Calculations on a substitutional boron impurity at the nitrogen site (B_N) in tetragonal Ba₂RhBiN (space group P4/mmm) (1 out of 6) with HSEsol yield an average DOS within approximately ±0.4 eV of the Fermi level of 0.360 states/eV per atom.
With DFT-r2SCAN, we obtain for a substitutional gallium impurity at the silicon site (Ga_Si) in monoclinic BaSiP₂O₈ (space group C2/m) (1 out of 4) a substitution energy E_sub of 4.66 eV.
With vdW-DF2, we obtain for a substitutional scandium impurity at the niobium site (Sc_Nb) (7-fold site) in tetragonal Nb₅Te₄ (space group I4/m) (1 out of 15) an average DOS within approximately ±0.4 eV of the Fermi level of 0.500 states/eV per atom.
With DFT-PBEsol, we obtain for a (0001)-oriented surface of hexagonal TaCo₃ (space group P6₃/mmc) (8.2-Å-thick slab) a mean NN distance of 2.474 angstrom, a separation of the film's two opposite outermost atomic planes of 6.154 angstrom and a shortest interatomic distance of 2.449 angstrom.
Calculations on a (010)-oriented surface of orthorhombic MgCoAs (space group Pnma) (3.9-Å-thick slab) with HISS (remark: doubtful) yield a calculated energy gap of 0.57 eV.
Calculations on the (110) surface of MgLa2Y (space group P4mm) (10.4 Å film) with DFT-PBEsol yield a WF of 3.11 eV.
Calculations on monoclinic TaSn₂S₂Se₄ (space group C2/m) with SG4 yield an average DOS within approximately ±0.2 eV of the Fermi level of 0.210 states/eV per atom.
With mBEEF, we obtain for Se substituting for Cu in SrCu2O2 (space group Fddd) (1 in 12) (remark: doubtful: it includes the strain energy of another functional's geometry) a substitution energy E_sub of 0.80 eV.
Calculations on a (010)-oriented surface of orthorhombic RuNi₅Al₆ (space group Cmmm) (6.1-Å-thick slab) with DFT-PBEsol yield an average DOS within approximately ±0.2 eV of the Fermi level of 0.504 states/eV per atom.
With r2SCAN+D3(BJ), we obtain for a neutral Li interstitial in Pt3SeS3Te2 (space group P3m1) (36-atom cell) a largest atomic shift in the host crystal of 0.262 angstrom.
With DFT-HSE06, we obtain for tetragonal CsRbMgI₄ (space group I4mm) an incompressibility of 12 GPa.
Calculations on monoclinic SnGe₂SiTe₄S₄ (space group P2) with MACE-MPA-0+D3(BJ) (machine-learned potential) yield a formation enthalpy of -0.23 eV per atom.